Computed values

formula; symmetry; method; result
Cu2CdGeTe2S2; C2; the study of doping limits (r2SCAN, against HSE06's band edges); "upper limit of the Fermi level under n-type doping, measured down from the CBM 0.42 eV; p-type dopability limit above the valence band edge 0.01 eV; larger of the doping-limit offsets EC − E_lim(n) and E_lim(p) − EV 0.42 eV"
Na3YSi2O7; P63, #173; the study of doping limits (r2SCAN, against HSE06's band edges); upper limit of the Fermi level under n-type doping, measured down from the CBM 0.37 eV